DFT results

PBEsol gives CaAgO2 in C2/m, #12 a Voigt–Reuss–Hill shear modulus of 45.33 GPa, a polycrystalline Young's modulus (Hill) of 118.8 GPa, a maximum phonon frequency at Γ (simulation cell) of 476.3 1/cm, a Hill-averaged Poisson ratio of 0.310, a v_L (polycrystal) of 5.381 km s⁻¹ and a transverse sound velocity v_t of the polycrystalline aggregate of 2.823 km s⁻¹.
PBEsol+DMFT predicts that pyrite-type palladium diselenide has a largest long-lived d-shell local moment in the paramagnetic state of 0.076 μ_B, a largest instantaneous d-shell magnetic moment of 0.895 μ_B and a quasiparticle mass renormalisation of 1.086.
PBEsol gives Ba3La in Cmmm, #65 (at the lattice parameters of Ba3Sr) a lowest optical-branch frequency at the BZ center (negative for an imaginary mode) of 13.90 1/cm.
r2SCAN+D3(BJ) predicts that NbWS3Se in P3m1 has an E_form of -1.04 eV/atom.